Q: What does GGA-PBEsol give for FeIn₂O₄ in Fd3̄m?
A: The energy of formation is -1.4 eV/atom.

Q: What does GGA-PBE give for cation-ordered wurtzite Zn₃WN₄ (remark: doubtful: it includes the strain energy of another functional's geometry)?
A: The energy of formation is -0.2 eV/atom.

Task: estimate the r²SCAN result for mixed-valence perovskite CsAuCl₃ (remark: doubtful: it includes the strain energy of another functional's geometry).
Answer: energy of formation -1.3 eV/atom

Q: What does LDA give for Cs₂ScInF₆ in Fm3̄m (remark: doubtful: it includes the strain energy of another functional's geometry)?
A: The energy of formation is -3.2 eV/atom.